Computed values

Compound	Space group	Functional	Remark	Calculated energy band gap [eV]
TmAgTe2	P3m1	HSE06 hybrid DFT	4f levels left out	1.7
PdP3	Im-3	r2SCAN meta-GGA	-	0.0
half-Heusler HfCoSb	-	optB86b-vdW	-	1.1
BaZnBe2(BO3)2F2	P-3	HSE06 hybrid DFT	-	7.2